Calculated properties

At the rev-vdW-DF2 level, the reaction SiICH3* → SiCH3* + I* on Mo/Si-terminated tetragonal MoSi2(110) (remark: the saddle has no imaginary mode on a rigid slab) shows a stretched Si-I bond length in the TS geometry (bond breaking) of 2.96 Å, a net Bader charge of the adsorbate at the transition state of -0.25 e and a change in forward activation energy on including zero-point energy of -0.01 eV. According to rev-vdW-DF2, I elimination from adsorbed SiFI3 to adsorbed SiFI2 on Si-terminated ZrSi2(021) (lattice axes c < a < b) (remark: the saddle is mainly another motion than the bond's breaking) has a stretched Si-I bond length in the TS geometry (bond breaking) of 2.69 Å, a magnitude of the TS imaginary frequency with the slab atoms held fixed of 12 1/cm, a net Bader charge of the adsorbate at the transition state of -0.25 e and a change in forward activation energy on including zero-point energy of -0.01 eV. According to rev-vdW-DF2, the reaction SiH2I2* → SiH2I* + I* on Si-terminated MnP-type RhSi(011) (axes b < a < c) precovered with 4.4 PF3 per nm² (1.58 nm² cell) has a stretched Si-I bond length in the TS geometry (bond breaking) of 2.65 Å, a magnitude of the TS imaginary frequency with the slab atoms held fixed of 86 1/cm, a net Bader charge of the adsorbate at the transition state of 0.12 e and a change in forward activation energy on including zero-point energy of -0.02 eV.